Y2SeS2 in Pnma by HSE06 with spin-orbit coupling -> bandgap calculated using HSE06 with SOC 1.22 eV, signed inversion gap at the HSE06 level (positive if normal, negative if inverted) 2.18 eV, topological bandgap E_g,topo (HSE06) 0.00 eV
In2SnSe4 in Cccm by HSE06 with spin-orbit coupling -> bandgap calculated using HSE06 with SOC 1.66 eV, signed inversion gap at the HSE06 level (positive if normal, negative if inverted) 2.03 eV, topological bandgap E_g,topo (HSE06) 0.00 eV
HfTe4 in P21/m by HSE06 with spin-orbit coupling -> bandgap calculated using HSE06 with SOC 0.33 eV, signed inversion gap at the HSE06 level (positive if normal, negative if inverted) 0.41 eV, topological bandgap E_g,topo (HSE06) 0.00 eV
TaBr4Cl in P-1 by HSE06 with spin-orbit coupling -> bandgap calculated using HSE06 with SOC 2.94 eV, signed inversion gap at the HSE06 level (positive if normal, negative if inverted) 3.09 eV, topological bandgap E_g,topo (HSE06) 0.00 eV
In8BiAs7 in F-43m by HSE06 with spin-orbit coupling -> bandgap calculated using HSE06 with SOC 0.00 eV, signed inversion gap at the HSE06 level (positive if normal, negative if inverted) -0.39 eV
Ag2HgSiO4 in Fmm2 by HSE06 with spin-orbit coupling -> bandgap calculated using HSE06 with SOC 1.05 eV
PbBiO2I in I4mm by HSE06 with spin-orbit coupling -> bandgap calculated using HSE06 with SOC 2.08 eV
monoclinic HfO2 in P21/c by HSE06 with spin-orbit coupling -> bandgap calculated using HSE06 with SOC 5.68 eV, topological bandgap E_g,topo (HSE06) 0.00 eV
InSbTe3 in R3m by HSE06 with spin-orbit coupling -> bandgap calculated using HSE06 with SOC 0.00 eV, topological bandgap E_g,topo (HSE06) 0.00 eV
Bi3InS6 in P21/m by HSE06 with spin-orbit coupling -> bandgap calculated using HSE06 with SOC 1.40 eV, signed inversion gap at the HSE06 level (positive if normal, negative if inverted) 1.45 eV, topological bandgap E_g,topo (HSE06) 0.00 eV
NbTe5 in Cmcm by HSE06 with spin-orbit coupling -> bandgap calculated using HSE06 with SOC 0.00 eV, topological bandgap E_g,topo (HSE06) 0.00 eV
LaAu3Ga4 in P4/mmm by HSE06 with spin-orbit coupling -> bandgap calculated using HSE06 with SOC 0.00 eV, signed inversion gap at the HSE06 level (positive if normal, negative if inverted) -1.52 eV